Computed values

Crystal; Method; Remark; Thermochemical threshold at 0 K [eV]
gas-phase dissociative ionization e⁻ + SnH2(PMe3) → SnH2⁺ (as loosely held pieces) + PMe3 + 2 e⁻; CCSD(T)//ωB97X-D3(BJ); not checked against measurements; 8.90